Computed values

Formula  Space group  Method  DOS near EF (about ±0.2 eV) [states/eV per atom]
Zn3NSb  Pm-3m  LDA  0.259